First-principles data

## (100) U2Pt2In surface (P42/mnm, no. 136), thickness t = 11.1 Å
LDA results
density of electronic states g(E) within roughly 0.2 eV on either side of the Fermi level: 2.573 states/eV per atom
spin polarization near the Fermi level: 52.89 %
largest atomic spin magnetic moment: 2.117 μ_B

## (010) Zr4Zn2S surface (C2/m, no. 12), thickness t = 9.4 Å
PBEsol results
specific surface energy: 1.87 J m-2